r2SCAN run on orthorhombic perovskite zinc metagermanate finished: volume = 9.3 Å³ per atom